Computed values

We ran rev-vdW-DF2//r2SCAN+rVV10 on the ligand transfer F* + Al(CH3)3 → CH3* + AlF(CH3)2, which hands CH3 to a top Al atom (originally bonded to 5 F) on alpha-AlF₃(112̄0) (1.39 nm² supercell) (remark: not checked against measurements) and found that its energy of the deepest minimum found relative to the separated reactants is -2.45 eV and its ΔE_r from the lowest-energy bound state found to the separated products is 2.10 eV.